Simulation summary

According to r2SCAN + Boltzmann transport with a constant mean free path, CaRu2As2 [I4/mmm] (crystal structure from r2SCAN) (remark: not checked against measurements) has a transverse orbital magnetoresistance Δρ/ρ (averaged over three axes, with field times mean free path at 100 T nm) of 0.39 %, a transverse orbital magnetoresistance Δρ/ρ (averaged over three axes, with field times mean free path at 1000 T nm) of 15 %, a longitudinal orbital magnetoresistance Δρ/ρ (averaged over three axes, with field times mean free path at 100 T nm) of 0.14 % and a longitudinal orbital magnetoresistance Δρ/ρ (averaged over three axes, with field times mean free path at 1000 T nm) of 5.2 %. At the r2SCAN+rVV10 level, HF on fluorinated rutile TiO2(110) (5.2 terminal F and 5.2 bridging F per nm²) (non-dissociative adsorption, θ = 0.87 nm⁻²) (remark: the surface is metastable, as it has a lower form) shows a net Bader charge on the adsorbate of -0.01 e and a vacuum level shift on adsorption of 0.19 eV. At the ωB97X-D3(BJ) level, gaseous IrOF4 (name: tetrafluorooxoiridium) shows a lowest Hirshfeld spin population on one F atom of -0.01 and a highest Hirshfeld spin population on one F atom of 0.07. At the transition-state theory on r2SCAN+rVV10 level, tetrakis(dimethylamido)hafnium adsorbed on a full inhibitor layer of ethanol (bound by EtOH + OH* → C2H5O* + H2O; 4.7 per nm²), less one molecule per cell, on OH-terminated amorphous Ta2O5 (4.7 OH nm⁻²) (1.27 nm² surface unit cell) (remark: not checked against measurements; one patch of a glass that a learned potential made; the slab has a lower form; with estimated vibrations) shows a Arrhenius activation energy of molecular desorption (250 °C) of 1.71 eV, a log10 of the prefactor of molecular desorption in s⁻¹ (250 °C) of 23.7, a log10 of the rate constant of molecular desorption in s⁻¹ (150 °C) of 3.3, a log10 of the rate constant of molecular desorption in s⁻¹ (250 °C) of 7.2 and a log10 of the rate constant of molecular desorption in s⁻¹ (350 °C) of 9.9. At the LAK on r2SCAN geometries level, an O vacancy (charge +1; the missing O was bonded to 1 In and 3 Ga; nearest metals Ga at 1.8 Å, Ga at 2.1 Å, Ga at 2.5 Å, In at 2.5 Å and Ga at 3.2 Å) in amorphous In-Ga-Zn-O (In:Ga:Zn = 1:4:1) (remark: not checked against measurements; a learned potential made the glass; this form is never the stable one in HSE06) shows a standard deviation of the whole ESR pattern from In, Ga and H hyperfine splittings of 143.1 mT, a standard deviation of the whole ESR pattern from In, Ga and H hyperfine splittings (without the nucleus that adds most) of 8.9 mT and a participation ratio of the spin (as a share of a cell of about 170 atoms) of 0.023. At the transition-state theory on rev-vdW-DF2//r2SCAN+rVV10 level, the reaction Cl* + H* → HCl(g) (recombinative desorption) at the two atoms of one dimer (Si-Cl and C-H) on H-terminated Si(001)-(2×1) except at the reaction site (surface cell area 2.36 nm²) (remark: r2SCAN+rVV10 missed its lab check on barriers; a lower path may exist; the products lie above the transition state) shows a log10 of the rate constant of crossing the barrier in s⁻¹ (400 °C) of -5.2, a log10 of the rate constant of crossing the barrier in s⁻¹ (600 °C) of -0.7, a log10 of the rate constant of crossing the barrier in s⁻¹ (800 °C) of 2.1 and a log10 of the rate constant of crossing the barrier in s⁻¹ (1000 °C) of 4.0. At the BEEF-vdW on rescaled rev-vdW-DF2 geometries level, P_Al in NiAl(100) (Al-terminated, top-plane site) (remark: the same calculation in rev-vdW-DF2 missed its lab check on pure metals; the clean slab may be magnetic; metastable, as the impurity lies lower away from the site) shows a substitution energy (P taken from gaseous PH3 minus 3/2 H2, Al returned to solid Al) of -0.22 eV. According to DFT-r2SCAN, the asymmetric 61° grain boundary (-5 5 -2)/(-1 1 1) in θ-CuAl2 has a radius of the largest interstitial hole, to the nearest nucleus of 2.18 Å. At the r2SCAN+rVV10 level, the etch step *ReO + *O → ReO2(g) (the Re is an adatom, and takes O from the terrace) on Re(0001) with 3.8 O per nm² on its terrace (1.05 nm² cell) (remark: not checked against measurements; the open-shell product is less sure) shows a reaction energy (to the separated products) of 5.82 eV, a desorption energy of the gaseous product of 5.59 eV and a desorption energy of the gaseous product (from its lowest adsorbed form found) of 6.04 eV. At the CCSD(T)//PBE0-D3(BJ) level, the gas-phase reaction cyclo[CH2CHCHCH2CHCHCHCH] → cyclo[CH2CHCHCHCHCHCHCH] + H shows a reaction enthalpy at 298 K of 315.4 kJ/mol. According to rev-vdW-DF2 with HSE06 band edges, a B-for-Sc substitution (B_Sc) in cubic scandium(III) oxide [Ia-3] (substitutional on Wyckoff site 24d with 6 oxygen atoms around it at a mean 2.12 Å, each species in equilibrium with its pure element) (remark: not checked against measurements) has a formation energy with Fermi level in mid gap of 4.96 eV and a most stable charge with Fermi level in mid gap of 0.00 e. According to RPBE//rev-vdW-DF2, the surface reaction COH_ads → OH_ads + C_ads at the Co/Si-terminated (100) surface of CoSi has an activation barrier from the adsorbed reactant of 1.23 eV. According to r2SCAN+rVV10, a C atom (in C2H4; bonded to 2 H and C, and to Si of the surface) of reacted C2H4 (inserted into a surface Si-O bond) on amorphous SiO2 with a surface OH density of 4.1 nm⁻² (adsorbate coverage of 0.69 per nm²) (remark: one small patch, and a learned potential made the glass; the surface is metastable, as it has a lower form; other products may be lower) has a shortest bond length C-H of 1.09 Å, a longest bond length C-H of 1.10 Å, a bond length C-C of 1.52 Å, a bond length C-Si (to the surface) of 1.86 Å and a height above the adsorbate-free surface's top heavy atom of -0.4 Å. According to ωB97M-V//ωB97X-D3(BJ), gaseous SnH3I (name: trihydridoiodotin) has a change in the cation's energy on relaxing from the neutral's geometry of -0.32 eV. According to PBE0-D3(BJ)/SMD//B3LYP-D4, the aqueous cleavage of the Si-C bond of SiF-CH2 at a corner of the cage Si4(CH2)6, whose other corners bear H (a cluster model of SiC) by acid hydrolysis with H3O⁺ (3 further explicit waters, etchant at 1 mol/L, direct path with no adduct) (remark: this method missed its lab check; the change with temperature is unreliable; probably too high, as the hydronium must stay beside the bond) has a log10 of the Eyring rate per bond in s⁻¹ (80 °C, 1 mol/L of etchant) of -16.1 and a log10 of the Eyring rate per bond in s⁻¹ (160 °C, 1 mol/L of etchant) of -12.1. According to DFT (LDA), Si-doped t-HfO2 (P42/nmc, 6.25% Si on cation sites) (epitaxially strained to the (001) plane of the polar phase at -2% biaxial strain, in its own lowest-energy orientation, single Hf30Si2O64 SQS) (remark: not checked against measurements; the tetragonal cell is distorted, and is tetragonal only on average) has a mean optical permittivity of 5.02.